Calculations on the Zn<sub>2</sub>Ac<sub>3</sub>Si<sub>4</sub>(40-1) surface in C2/m, monoclinic with r2SCAN+rVV10 yield a specific surface energy of 1.14 J m⁻².
With r²SCAN, we obtain for In<sub>3</sub>CdAsTe<sub>4</sub> in P1, triclinic a r2SCAN-BTE κ<sub>l</sub> ∥ a at room temperature of 2.92 W/(m K), a lattice contribution to the thermal conductivity along b at room temperature (Boltzmann transport, r2SCAN meta-GGA) of 3.28 W/(m K), a c-axis lattice thermal conductivity at room temperature from the Boltzmann transport equation with r2SCAN of 3.06 W/(m K), a thermal-conductivity-weighted median phonon mean free path at room temperature from r2SCAN BTE calculations of 103.1 nm, a lattice contribution to the thermal conductivity at room temperature (directional average, single isotope per element, r2SCAN + BTE) of 3.13 W/(m K) and a 4-phonon to total scattering rate ratio for heat-carrying modes (phonon BTE, r2SCAN, 300 K) of 10.2 %.
With r²SCAN, we obtain for Co<sub>4</sub>ThYB<sub>4</sub> in P4/mmm, tetragonal a formation energy of -0.50 eV per atom.
With r²SCAN, we obtain for the (041) surface of CaInBr3 in Cmcm a specific surface energy of 0.15 J m⁻².
With r2SCAN+rVV10, we obtain for BaSHBr in P6<sub>3</sub>mc, hexagonal a calculated min. direct gap of 4.13 eV.
Calculations on the Bi<sub>2</sub>S<sub>3</sub>O<sub>12</sub>(20-1) surface in C2/c, monoclinic with r²SCAN yield a VBM depth below vacuum of 8.23 eV.
Calculations on SnIn<sub>6</sub>Mg<sub>2</sub> in P-1, triclinic with r²SCAN yield a relative width of the superconducting gap distribution on the Fermi surface (r2SCAN functional) of 31 %, a r2SCAN superconducting coherence length in the clean limit of 174 nm, a λ<sub>L</sub> (clean limit, r2SCAN) of 44 nm, a λ<sub>ep</sub>⟨(ħω)²⟩ with the r²SCAN functional of 76 meV² and an Allen-Dynes logarithmic average frequency ω<sub>ln</sub> calculated with the r2SCAN functional of 5.3 meV.
Calculations on Sr2PtIn3 in Cm (spin-orbit: if heavy) with the Boltzmann equation for a metal (on r2SCAN's electron-phonon coupling, with PBEsol's spin-orbit correction) yield a phonon-limited electrical resistivity at room temperature (r2SCAN, including any spin-orbit correction) of 34.38 μΩ cm, a ρ<sub>ph</sub>(300 K) along the most conductive axis of 24.85 μΩ cm, a ratio of the largest to the smallest principal resistivity of 3.13, a conduction-electron mean free path at room temperature calculated with r2SCAN plus any correction for spin-orbit interaction of 10.6 nm, a τ<sub>Drude</sub> (300 K, r2SCAN, SOC-corrected where applicable) of 14.2 fs and a 300 K resistivity of 8-nm-wide square nanowires from r2SCAN, corrected for spin-orbit interaction where applicable of 46.2 μΩ cm.